Computed values

| formula | space group | system | theory | remark | result |
|---|---|---|---|---|---|
| Pd5Se2 | C2/c | (001) surface, 13.6 Å film | HSE06 | - | density of states within about 0.2 eV of the Fermi level 0.385 states/eV per atom |
| MgZrPd2 | Fm-3m | (110) surface, 11.4 Å film | LDA | - | density of states within about 0.2 eV of the Fermi level 0.740 states/eV per atom |
| YScGa (0 0 1) surface | Pnma, orthorhombic | 8.2 Å thick | r2SCAN+SOC | - | density of states within about 0.2 eV of the Fermi level 1.102 states/eV per atom |
| TiV2Mn (1 0 0) surface | Immm, orthorhombic | 8.8 Å thick | LDA | - | density of states within about 0.2 eV of the Fermi level 1.069 states/eV per atom; spin polarisation near the Fermi level 18.96 %; largest spin moment on one atom 3.306 μB |
| Pd3Te2 (0001) surface | R32, rhombohedral | 7.9 Å thick | HSE06 | - | density of states within about 0.2 eV of the Fermi level 0.615 states/eV per atom |
| Nb5Mo4Al | P4/mmm, tetragonal | - | PBEsol | - | density of states within about 0.2 eV of the Fermi level 0.569 states/eV per atom |
| Ni2Ga2Al | P-3m1 | - | LDA | - | density of states within about 0.2 eV of the Fermi level 0.270 states/eV per atom |
| Ni2As (1 1 1) surface | Fm-3m, cubic | 6.2 Å thick | PBEsol | - | density of states within about 0.2 eV of the Fermi level 0.707 states/eV per atom |
| TaV5W6 | - | thin (001)-oriented layer, ~13 Å thick ({110} of the parent cubic lattice) | PBEsol | - | density of states within about 0.2 eV of the Fermi level 0.873 states/eV per atom |
| ScCoGe | - | (10-10) film, about 11 Å thick (on the ordered crystal's own axes), with Ti for the outermost Sc | LDA | - | density of states within about 0.2 eV of the Fermi level 0.899 states/eV per atom; spin polarisation near the Fermi level -0.84 %; largest spin moment on one atom 0.162 μB |
| CaPt2GeSi (1 0 0) surface | P4/nmm, tetragonal | 12.7 Å thick | r2SCAN+SOC | - | density of states within about 0.2 eV of the Fermi level 0.336 states/eV per atom |
| Pt2In3 (0001) surface | P-3m1, trigonal | 5.5 Å thick | v2-sregTM | - | density of states within about 0.2 eV of the Fermi level 0.433 states/eV per atom |
| VCr | Imma, orthorhombic | - | vdW-DF-cx | - | density of states within about 0.2 eV of the Fermi level 0.783 states/eV per atom; mean Fermi velocity 4.162 10⁵ m/s |
| Hf5N4 | I4/m | (100) surface, 10.6 Å film | HSE06 | - | density of states within about 0.2 eV of the Fermi level 0.388 states/eV per atom |
| LaIr2Ge2 (1 0 0) surface | P4/nmm, tetragonal | 8.5 Å thick | r²SCAN | - | density of states within about 0.2 eV of the Fermi level 0.453 states/eV per atom |
| Zr3Sn | Cmcm, orthorhombic | - | MGGAC | - | density of states within about 0.2 eV of the Fermi level 0.730 states/eV per atom |
| LaIrAl3 | I4mm | (100) surface, 6.4 Å film | LDA (VWN) | - | density of states within about 0.2 eV of the Fermi level 0.715 states/eV per atom |
| Nb2Fe | I4/mcm, tetragonal | - | TASK | - | density of states within about 0.2 eV of the Fermi level 0.898 states/eV per atom |
| Rh5Al | P4/mmm | - | r²SCAN | - | density of states within about 0.2 eV of the Fermi level 1.064 states/eV per atom |
| Ag4SnSe5 | I4/m, tetragonal | - | HSE06 | - | density of states within about 0.2 eV of the Fermi level 0.280 states/eV per atom |
| YZrGe | P4/nmm | (100) surface, 8.3 Å film | r²SCAN | - | density of states within about 0.2 eV of the Fermi level 0.982 states/eV per atom |
| Ni4ZnO5 | - | thin (001)-oriented layer, ~7 Å thick ({110} of the parent cubic lattice) | r²SCAN | not the ground state | density of states within about 0.2 eV of the Fermi level 0.362 states/eV per atom; spin polarisation near the Fermi level -31.78 %; largest spin moment on one atom 1.557 μB |
| Pt3Ga | - | thin (101)-oriented layer, thickness ≈ 9 Å, Ni substituted for the outermost Pt | HSE06 | - | density of states within about 0.2 eV of the Fermi level 0.290 states/eV per atom; spin polarisation near the Fermi level -12.36 %; largest spin moment on one atom 1.000 μB |
| TaMo8 (1 1 0) surface | I4/mmm, tetragonal | 13.3 Å thick | PBEsol | - | density of states within about 0.2 eV of the Fermi level 0.765 states/eV per atom |
| Ru4CuAl5 (1 1 0) surface | P4/mmm, tetragonal | 8.5 Å thick | BEEF-vdW | - | density of states within about 0.2 eV of the Fermi level 0.676 states/eV per atom |
| Ti4CO5 | C2/m | (100) surface, 6.1 Å film | LDA+U | doubtful | density of states within about 0.2 eV of the Fermi level 0.320 states/eV per atom |
| LaFeCoB2 | I-4m2, tetragonal | - | TM | - | density of states within about 0.2 eV of the Fermi level 0.412 states/eV per atom |
| Sr2Ni3 (1 0 0) surface | Immm, orthorhombic | 4.2 Å thick | HSE06 | - | density of states within about 0.2 eV of the Fermi level 0.765 states/eV per atom |
| WTi2VC4 (11-20) surface | R3m, rhombohedral | 6.0 Å thick | r²SCAN | - | density of states within about 0.2 eV of the Fermi level 0.457 states/eV per atom |
| MoReS3Se | P2/m, monoclinic | two-dimensional crystal, number of layers: 1 | HSE06+D3(BJ) | - | density of states within about 0.2 eV of the Fermi level 0.417 states/eV per atom |
| Au2In | I4/mcm | (101) surface, 11.4 Å film | HSE06 | - | density of states within about 0.2 eV of the Fermi level 0.330 states/eV per atom |
| Rh3Pt7 (1 0 0) surface | C2/m, monoclinic | 20.6 Å thick | PBEsol | - | density of states within about 0.2 eV of the Fermi level 1.848 states/eV per atom |